Simulation summary

compound  space group  case  method  remark  density of electronic states g(E) within roughly 0.4 eV on either side of the Fermi level [states/eV per atom]
Y5Ge3  P63/mcm, No. 193  As atom occupying a Ge lattice site, 1-in-12 replacement  LDA  -  0.670
LaPtSi2  C2/c  -  HSE06  -  0.299
SrPdAuSn2  Cmme  Sb substituting for Sn (4-fold site), 1 in 12  r2SCAN+D3(BJ)-ATM+SOC  -  0.406
GaSe  Fm-3m, No. 225  -  GAM  doubtful  0.454